Simulation summary

| crystal | symmetry | system | theory | remark | total magnetization of the cell [Bohr magnetons] | maximum spin magnetic moment on a single atom [Bohr magnetons] |
|---|---|---|---|---|---|---|
| antifluorite dimagnesium carbide | - | Se substitutional on C, 1 in 16 | PBEsol | doubtful: the moment doesn't fit the electron count, so bands are partly filled on this k-mesh | 0.815 | 0.005 |
| ZrPtS3Te | No. 156 | vanadium substitutional on Pt, 1 in 4 | LDA | doubtful: the moment doesn't fit the electron count, so bands are partly filled on this k-mesh | 0.791 | 0.718 |